Relaxed structures from a DFT study of these cases:
- atomic S on the Pd(100) surface; 1.6 S atoms/nm²
- subsurface interstitial S under the Pd(100) surface; 1.6 S atoms/nm²
- the transition state for diffusion of S into the Pd(100) surface; 1.6 S atoms/nm²
- inward diffusion of S at the Pd(100) surface; 1.6 S atoms/nm²
- outward diffusion of S at the Pd(100) surface; 1.6 S atoms/nm²

They can include metastable forms, forms that only their symmetry keeps from distorting, and reference structures, such as a clean host or a free molecule. Many lattices were held, and may come from another functional. Learned potentials proposed many of the starting structures, and made any amorphous part.

A slab (48 Pd and 1 S atoms), relaxed in rev-vdW-DF2 with the first 16 atoms held:
49
Lattice="7.8173 0 0 0 7.8173 0 0 0 23.3" pbc="T T F"
Pd 0 0 5.5
Pd 3.909 0 5.5
Pd 1.954 1.954 5.5
Pd 5.863 1.954 5.5
Pd 0 3.909 5.5
Pd 3.909 3.909 5.5
Pd 1.954 5.863 5.5
Pd 5.863 5.863 5.5
Pd 1.954 0 7.454
Pd 5.863 0 7.454
Pd 0 1.954 7.454
Pd 3.909 1.954 7.454
Pd 1.954 3.909 7.454
Pd 5.863 3.909 7.454
Pd 0 5.863 7.454
Pd 3.909 5.863 7.454
Pd 1.954 1.954 9.406
Pd 5.863 1.954 9.387
Pd 0.002 3.91 9.398
Pd 3.907 3.91 9.398
Pd 1.954 5.863 9.413
Pd 5.863 5.863 9.406
Pd 0.002 7.815 9.398
Pd 3.907 7.815 9.398
Pd 5.863 0.005 11.349
Pd 3.915 1.953 11.349
Pd 7.811 1.953 11.349
Pd 5.863 3.902 11.349
Pd 1.954 0.008 11.358
Pd 1.954 3.899 11.358
Pd 3.918 5.862 11.358
Pd 7.808 5.862 11.358
Pd 1.954 1.953 13.332
Pd 5.863 1.953 13.287
Pd 0 3.907 13.312
Pd 3.909 3.907 13.312
Pd 1.954 5.861 13.283
Pd 5.863 5.861 13.332
Pd 0 7.816 13.312
Pd 3.909 7.816 13.312
Pd 1.954 3.928 15.249
Pd 0.021 5.861 15.249
Pd 3.887 5.861 15.249
Pd 1.954 7.794 15.249
Pd 0.04 1.952 15.305
Pd 3.868 1.952 15.305
Pd 5.863 3.947 15.305
Pd 5.863 7.774 15.305
S 5.863 1.952 16.473

A slab (48 Pd and 1 S atoms), relaxed in rev-vdW-DF2 with the first 16 atoms held:
49
Lattice="7.8173 0 0 0 7.8173 0 0 0 23.3" pbc="T T F"
Pd 0 0 5.5
Pd 3.909 0 5.5
Pd 1.954 1.954 5.5
Pd 5.863 1.954 5.5
Pd 0 3.909 5.5
Pd 3.909 3.909 5.5
Pd 1.954 5.863 5.5
Pd 5.863 5.863 5.5
Pd 1.954 0 7.454
Pd 5.863 0 7.454
Pd 0 1.954 7.454
Pd 3.909 1.954 7.454
Pd 1.954 3.909 7.454
Pd 5.863 3.909 7.454
Pd 0 5.863 7.454
Pd 3.909 5.863 7.454
Pd 0 0.002 9.402
Pd 3.908 0.002 9.401
Pd 1.952 1.954 9.401
Pd 5.865 1.954 9.401
Pd 0 3.907 9.402
Pd 3.908 3.907 9.401
Pd 1.952 5.863 9.4
Pd 5.865 5.863 9.4
Pd 3.908 5.863 11.326
Pd 1.939 0.016 11.354
Pd 5.878 0.016 11.354
Pd 0 1.954 11.382
Pd 3.908 1.954 11.365
Pd 1.939 3.893 11.355
Pd 5.878 3.892 11.354
Pd 0 5.863 11.365
Pd 3.908 0.058 13.328
Pd 3.908 3.85 13.328
Pd 1.895 5.863 13.328
Pd 5.921 5.863 13.328
Pd -0.001 0.012 13.354
Pd 1.942 1.954 13.355
Pd 5.874 1.954 13.355
Pd -0.001 3.896 13.354
S 3.908 5.863 14.377
Pd 3.908 1.954 15.347
Pd 7.816 1.954 15.315
Pd 7.816 5.863 15.346
Pd 1.941 0.011 15.355
Pd 5.874 0.011 15.355
Pd 1.941 3.897 15.355
Pd 5.875 3.897 15.355
Pd 3.908 5.861 16.503

A slab (48 Pd and 1 S atoms), relaxed in rev-vdW-DF2 with the first 16 atoms held:
49
Lattice="7.8173 0 0 0 7.8173 0 0 0 23.3" pbc="T T F"
Pd 0 0 5.5
Pd 3.909 0 5.5
Pd 1.954 1.954 5.5
Pd 5.863 1.954 5.5
Pd 0 3.909 5.5
Pd 3.909 3.909 5.5
Pd 1.954 5.863 5.5
Pd 5.863 5.863 5.5
Pd 1.954 0 7.454
Pd 5.863 0 7.454
Pd 0 1.954 7.454
Pd 3.909 1.954 7.454
Pd 1.954 3.909 7.454
Pd 5.863 3.909 7.454
Pd 0 5.863 7.454
Pd 3.909 5.863 7.454
Pd 0 0 9.352
Pd 3.909 0 9.388
Pd 1.977 1.977 9.436
Pd 5.841 1.977 9.436
Pd 0 3.909 9.388
Pd 3.908 3.909 9.432
Pd 1.977 5.841 9.436
Pd 5.84 5.84 9.436
Pd 2.182 0 11.483
Pd 5.637 0 11.483
Pd 3.909 2.022 11.488
Pd 0 2.183 11.483
Pd 2.022 3.909 11.488
Pd 5.796 3.91 11.488
Pd 0 5.638 11.484
Pd 3.909 5.796 11.489
S 0.001 0.002 11.566
Pd 1.964 1.964 13.536
Pd 5.854 1.964 13.536
Pd 3.909 3.909 13.517
Pd 1.963 5.855 13.536
Pd 5.854 5.854 13.537
Pd 3.909 0.001 13.581
Pd 0 3.909 13.581
Pd -0.001 0.001 13.751
Pd 2.011 0.001 15.545
Pd 5.806 0.001 15.546
Pd 0 2.012 15.545
Pd 3.908 1.981 15.484
Pd 1.981 3.909 15.483
Pd 5.837 3.91 15.484
Pd 0 5.806 15.545
Pd 3.908 5.838 15.483

A slab (48 Pd and 1 S atoms), relaxed in rev-vdW-DF2 with the first 16 atoms held:
49
Lattice="7.8173 0 0 0 7.8173 0 0 0 23.3" pbc="T T F"
Pd 0 0 5.5
Pd 3.909 0 5.5
Pd 1.954 1.954 5.5
Pd 5.863 1.954 5.5
Pd 0 3.909 5.5
Pd 3.909 3.909 5.5
Pd 1.954 5.863 5.5
Pd 5.863 5.863 5.5
Pd 1.954 0 7.454
Pd 5.863 0 7.454
Pd 0 1.954 7.454
Pd 3.909 1.954 7.454
Pd 1.954 3.909 7.454
Pd 5.863 3.909 7.454
Pd 0 5.863 7.454
Pd 3.909 5.863 7.454
Pd 1.952 1.955 9.401
Pd 5.865 1.955 9.401
Pd 0 3.911 9.403
Pd 3.909 3.913 9.402
Pd 1.951 5.863 9.403
Pd 5.865 5.864 9.403
Pd 0 7.815 9.403
Pd 3.908 7.815 9.402
Pd 3.91 1.956 11.328
Pd 7.815 1.955 11.371
Pd 1.937 3.925 11.359
Pd 5.878 3.926 11.359
Pd 3.907 5.865 11.371
Pd 7.816 5.864 11.387
Pd 1.937 7.803 11.359
Pd 5.878 7.802 11.36
Pd 1.894 1.956 13.335
Pd 5.918 1.956 13.336
Pd 3.906 3.968 13.336
Pd 3.906 7.762 13.336
Pd 7.816 3.921 13.363
Pd 1.94 5.864 13.363
Pd 5.873 5.864 13.364
Pd 7.815 7.807 13.363
S 3.905 1.957 14.385
Pd 7.815 5.865 15.324
Pd 7.815 1.955 15.358
Pd 1.941 3.92 15.365
Pd 5.872 3.92 15.364
Pd 3.905 5.864 15.357
Pd 1.941 7.809 15.363
Pd 5.87 7.809 15.364
Pd 3.905 1.955 16.511
